Calculated properties

r²SCAN gives an O atom (bonded to 2 Ga and 1 Zn; 3.71 Å from the defect) at an O vacancy holding one H (charge +1; as H on metal; the missing O was bonded to 1 In, 2 Ga and 1 Zn; nearest metals Ga at 2.0 Å, Ga at 2.0 Å, Zn at 2.1 Å, In at 2.4 Å and Zn at 3.7 Å) in low-density a-InGaZnO4 (ρ = 5.24 g/cm³) (remark: not checked against measurements; a learned potential made the glass; the structure isn't a minimum in HSE06; without the cell's charged background, about 0.2 eV higher per unit of positive charge; with the core hole its sign may differ) a ΔEB(O 1s, initial state) with respect to the pristine-film O average of -0.25 eV and a change in the atom's initial-state O 1s binding energy on introducing the defect of -0.17 eV.